tetragonal zircon BiVO4 (space group I41/amd), uniaxial strain ∥ [110]: +2.4% | DFT-PBE | computed energy gap: 2.68 eV
GaAgTe2 (space group P-421m) | DFT (r2SCAN) | crystal density: 6.797 g/cm^3 | average nearest-neighbor distance ⟨dNN⟩: 2.809 Å | lattice parameter along the a axis: 7.211 Å | lattice constant c: 4.067 Å | mean bond length between the Ga site and its 6 nearest neighbours: 2.926 Å; vs experiment: GaAgTe2 (chalcopyrite, I-42d): density = 6.08 g/cm³ (298 K)
Pb2TiSnO6 (space group P4/mmm), at 15 GPa | DFT-PBE | lattice parameter along the a axis: 3.952 Å | lattice constant c: 7.860 Å | crystal density: 9.156 g/cm^3 | average nearest-neighbor distance ⟨dNN⟩: 2.104 Å
LaScFe4 (space group F-43m) | PW91 | DOS near EF (about ±0.2 eV): 0.973 states/eV per atom | spin polarisation in the vicinity of the Fermi level: -40.97 % | largest local spin magnetic moment μ_spin: 2.089 Bohr magnetons